{"compound": "Cu-Ag-In compound Cu2Ag6In", "space_group": "No. 71", "method": "SOGGA11", "enthalpy of formation [eV atom⁻¹]": 0.03}
{"compound": "Hf-Rh-Pd-Al compound Hf3Rh2PdAl3", "space_group": "No. 189", "method": "SCAN", "DOS within ~0.2 eV of EF [states/eV per atom]": 0.454}
{"compound": "cobalt palladium arsenide CoPdAs", "space_group": "No. 129", "method": "DFT-r2SCAN", "cell length a [angstrom]": 3.683, "c-axis lattice parameter [angstrom]": 6.066, "mass density [g/cm3]": 9.697, "⟨dNN⟩ [angstrom]": 2.352, "shortest interatomic distance involving Pd [angstrom]": 2.447}
{"compound": "Cl2 Li5 P1 S4", "space_group": "No. 38", "system": "-4.5% uniaxial deformation along [010]", "method": "DFT (LDA)", "hole effective mass (harmonic mean over directions) [m_0]": 1.039}
{"compound": "vanadium cobalt nickel silicide V2CoNi2Si4", "space_group": "No. 156", "method": "vdW-DF-cx", "DOS within ~0.2 eV of EF [states/eV per atom]": 0.603, "spin polarization near the Fermi level [%]": 49.05, "largest local spin magnetic moment μ_spin [Bohr magnetons]": 0.573}
{"compound": "La-Pt-Ni compound La2PtNi3", "space_group": "No. 166", "method": "SG4", "DOS within ~0.2 eV of EF [states/eV per atom]": 0.568}
{"compound": "barium palladium antimonide BaPdSb", "space_group": "No. 194", "method": "PBEsol+SOC", "remark": "doubtful: it includes the strain energy of another functional's geometry", "enthalpy of formation [eV atom⁻¹]": -0.89}
{"compound": "Fe2I5Br", "space_group": "Cm", "system": "on the lattice of Ir2I5Br", "method": "rVV10", "DOS within ~0.2 eV of EF [states/eV per atom]": 0.971, "spin polarization near the Fermi level [%]": 19.97, "largest local spin magnetic moment μ_spin [Bohr magnetons]": 3.340}
{"compound": "In-Y-Al compound InYAl", "space_group": "No. 189", "method": "mBEEF", "DOS within ~0.2 eV of EF [states/eV per atom]": 0.580}
{"compound": "CuWS4", "space_group": "P2/c", "method": "WC", "remark": "doubtful: it relaxed to a cell whose proportions differ from the given one's by over 8%", "volume per atom [Å3/atom]": 17.0}
{"compound": "Ge1 Si1 Ti1", "space_group": "No. 38", "system": "(010) in-plane biaxial strain of -1.5%", "method": "HISS", "volume per atom [Å3/atom]": 14.4}
{"compound": "LiAlHf2O6", "space_group": "Pmm2", "method": "DFT-r2SCAN", "remark": "doubtful", "hole effective mass (harmonic mean over directions) [m_0]": 1.799}
{"compound": "Ag2 Si1 Sn1 Te4", "space_group": "No. 1", "system": "+4.5% uniaxial deformation along [010]", "method": "DFT-PBEsol", "cell length a [angstrom]": 6.918, "unit cell dimension b [angstrom]": 7.346, "c-axis lattice parameter [angstrom]": 9.546, "mass density [g/cm3]": 6.000, "⟨dNN⟩ [angstrom]": 2.627, "minimum distance from Te to its nearest neighbors [angstrom]": 2.475}
{"compound": "Al2 As1 Ga1 In3 N5", "space_group": "No. 8", "method": "MACE-MPA-0 (machine-learned potential)", "volume per atom [Å3/atom]": 15.0}
{"compound": "Co-Zn compound Co3Zn4", "space_group": "No. 166", "system": "with the lattice vectors of Ir3Zn4", "method": "HISS", "remark": "doubtful: a control may not isolate what it is meant to, or may not be quite as described", "total magnetic moment per atom [μB per atom]": 0.82}
{"compound": "Mo-Pd compound MoPd", "space_group": "No. 51", "method": "DFT-PBEsol", "volume per atom [Å3/atom]": 14.7}
{"compound": "C22H12N2O2S", "space_group": "No. 2", "system": "1 GPa", "method": "r2SCAN+D3(BJ)", "minimum optical phonon frequency ω_min at the Γ point (imaginary modes negative) [cm^-1]": 42.22}
{"compound": "Cu1 La1 O8 S1 Se1", "space_group": "No. 156", "method": "DFT-PBEsol", "volume per atom [Å3/atom]": 14.1}
{"compound": "Al2 N1 P1", "space_group": "No. 160", "system": "6 GPa", "method": "PET-OMat-S (machine-learned potential)", "volume per atom [Å3/atom]": 14.5}
{"compound": "Al5 As5 B2 P2", "space_group": "No. 160", "system": "(0001) in-plane biaxial strain of +2%", "method": "DFT-r2SCAN", "strain along the (0001) plane normal [%]": -0.853}
{"compound": "Al4 Ga2 N3 P3", "space_group": "No. 156", "method": "PET-MAD-S 1.6 (machine-learned potential)", "minimum optical phonon frequency ω_min at the Γ point (imaginary modes negative) [cm^-1]": 64.76}
{"compound": "Br2 C1 Te4", "space_group": "No. 33", "method": "rVV10", "remark": "without LO-TO splitting", "highest-frequency Γ mode without LO–TO splitting [cm^-1]": 720}
{"compound": "Nb2 Pt2 Se5 Te3", "space_group": "No. 156", "method": "PBEsol+DMFT", "largest lasting magnetic moment of any d shell in the paramagnetic regime [Bohr magnetons]": 0.366, "max. d-shell μ_inst [Bohr magnetons]": 1.788, "QP mass enhancement": 1.209}
{"compound": "Fe7Al", "space_group": "Fm-3m", "method": "DFT-r2SCAN", "DOS within ~0.2 eV of EF [states/eV per atom]": 0.608, "spin polarization near the Fermi level [%]": -62.86, "largest local spin magnetic moment μ_spin [Bohr magnetons]": 2.941}
{"compound": "Cd1 Cu2 S4 Si1", "space_group": "No. 39", "method": "DFT-r2SCAN", "mass density [g/cm3]": 4.221, "⟨dNN⟩ [angstrom]": 2.222, "cell length a [angstrom]": 7.561, "unit cell dimension b [angstrom]": 7.613, "c-axis lattice parameter [angstrom]": 10.82, "experimental value": "Cd1 Cu2 S4 Si1 (orthorhombic, Pmn21): density = 4.27 g/cm³ (X-ray density)"}
{"compound": "barium lead bromide BaPbBr", "space_group": "No. 166", "system": "with the lattice vectors of BaPbI", "method": "SevenNet-0+D3(BJ) (machine-learned potential)", "c44 [GPa]": 6.29, "isotropic Poisson ratio (VRH)": 0.235}
{"compound": "ordered In2Se0.5S0.5", "space_group": "No. 164", "method": "r2SCAN+rVV10", "volume per atom [Å3/atom]": 25.6}
{"compound": "silver molybdenum bromide Ag2MoBr6", "space_group": "No. 148", "system": "+1% uniaxial deformation along [11-20]", "method": "BEEF-vdW", "DOS within ~0.2 eV of EF [states/eV per atom]": 0.546, "spin polarization near the Fermi level [%]": 98.79, "largest local spin magnetic moment μ_spin [Bohr magnetons]": 1.930}
{"compound": "Nb7Ge", "space_group": "I4/mmm", "system": "+3% uniaxial strain along [110]", "method": "AM05", "DOS within ~0.2 eV of EF [states/eV per atom]": 1.145}
{"compound": "SrCu2Ga2", "space_group": "P4/nmm", "method": "DFT-r2SCAN", "volume per atom [Å3/atom]": 18.8}
{"compound": "Ti-V-Cr compound TiV2Cr", "space_group": "No. 71", "method": "RPA@r2SCAN", "enthalpy of formation [eV atom⁻¹]": 0.02}
{"compound": "Mg2 S4 Se1 Zn3", "space_group": "No. 119", "method": "TASK", "calculated E_gap [eV]": 4.25}